We ran PBE+U on GdAsO4 (space group I41/amd) and found that its average volume per atom is 14.1 Å³/atom.
When ordered Mg0.25Cd0.25Zn0.5O (space group Amm2) (+1.5% uniaxial strain along [010]) is calculated with PBE (remark: without LO-TO splitting), the top zone-centre optical mode is 555 cm^-1.